Calculated properties

LDA run on GeBiSbS4 (R3m) finished: C33 = 61.45 GPa, C44 = 41.28 GPa